| crystal | case | theory | ⟨d(O–Ga)⟩ (defect O, 3 neighbors, 64-site cell, 1 k-point) [Å] | total spin moment m_spin [Bohr magnetons] |
|---|---|---|---|---|
| ZB GaAs | nearest-neighbor Zn(Ga)–O(As) pair, charge 0, C3v symmetry | r²SCAN | 2.023 | 0 |